| crystal | symmetry | case | functional | Li–N nearest-neighbour bond length for charge +2 [angstrom] | off-centre displacement of the Li atom at charge +2 [angstrom] | Li–N nearest-neighbour bond length for charge +1 [angstrom] | off-centre displacement of the Li atom at charge +1 [angstrom] | Li–N nearest-neighbour bond length for charge -4 [angstrom] | off-centre displacement of the Li atom at charge -4 [angstrom] |
|---|---|---|---|---|---|---|---|---|---|
| Ta$_{3}$N$_{5}$ | Cmcm | lithium at the tantalum position, 4c Wyckoff site, 6 N neighbors, mean distance 2.08 Å | r2SCAN | 2.00 | 0.60 | 2.07 | 0.38 | 2.08 | 0.03 |